Calculated properties

Q: What does RPBE at r2SCAN's lattice give for interstitial H next to interstitial H in HfO2 in Pca21 (charge -2, C1 symmetry)?
A: The smallest bond length r(H–Hf) at the defect centre (96-site cell, one-point Brillouin-zone sampling) is 1.904 Å and the average distance of 2 Hf neighbors from the defect's H having the longer nearest-Hf distance, 96-site supercell with one k-point is 1.978 Å.